DFT results

Formula	Symmetry	Case	Functional	Remark	Result	expt.
Cs-Sr-Bi compound CsSrBi	P4/nmm	at 3 GPa	DFT-HSE06	-	V/N 44 Å³ per atom	-
SrBiFeSnO₆	R3	-	DFT-HSE06	not the ground state	E_form -1.8 eV/atom	-
Cu₂AuGaSe₄ (copper gold gallium selenide)	I-42m	+2% (100) biaxial strain	DFT-HSE06	-	computed VBM–CBM gap 0.0 eV	-
ZrTiZnGa	I-4m2	-	DFT (LDA)	-	computed VBM–CBM gap 0.0 eV	-
Ti4GaSn	P-6m2	-	DFT-PBEsol	-	R at 589 nm 57.20 %; index of refraction n for 589 nm light 3.396; imaginary part of the refractive index at 589 nm 3.523; index of refraction n for 193 nm light 1.781; imaginary part of the refractive index at 193 nm 2.470	-
tetragonal zircon BiVO4	I41/amd	-	DFT-HSE06	-	computed VBM–CBM gap 3.9 eV	-
CsTlMnCl₄Br₂	I-4m2	-	DFT-PBEsol	doubtful	hole effective mass (harmonic mean over directions) 1.239 m0	-
Fe₃Al₂Ge (iron aluminum germanide)	P-3m1	at the lattice parameters of Fe₃Al₂Si	DFT-PBEsol	-	net magnetization 0.2 μ_B/atom	-
C₄S₆	P2₁/c	-3% (010) biaxial strain, out-of-plane dimension fixed	DD-RSH-CAM	-	computed lowest direct band-gap energy E_dir 3.105 eV	-
Mn-Co-Ga compound MnCo₅Ga₆	Cmmm	-	DFT-r2SCAN	-	computed VBM–CBM gap 0.0 eV	-
MoTaSeTe₃	P3m1	-	PBEsol+DMFT	-	largest long-lived d-shell local moment in the paramagnetic state 0.094 μ_B; maximum short-time (τ = 0) d-shell moment 1.808 μ_B; quasiparticle mass enhancement 1.007	-
zircon-type LuVO4	I41/amd	-	DFT-HSE06	-	computed lowest direct band-gap energy E_dir 4.569 eV; Voigt–Reuss–Hill shear modulus 57.25 GPa; polycrystalline Young's modulus (Hill) 151.9 GPa; stiffness matrix element C11 264.3 GPa; stiffness matrix element C12 51.14 GPa; stiffness matrix element C13 93.51 GPa	band gap = 3.8 eV (single crystal)